First-principles data

Task: estimate the r²SCAN ΔSCF on r²SCAN+rVV10 geometries result for a C atom (bonded to 3 H and Si; one of 3 alike) of intact adsorbed trimethyl(pyrrolidino)silane on dried amorphous SiO2, with strained, exposed Si and 1.4 free OH per nm² (coverage 0.69 per nm²) (remark: its lab check passed, but had no case like this; one small patch, and a learned potential made the glass; the surface is metastable, as it has a lower form).
Answer: core-level C 1s binding energy (from the vacuum level of the adsorbate-free surface, calibrated to one measured line) 290.40 eV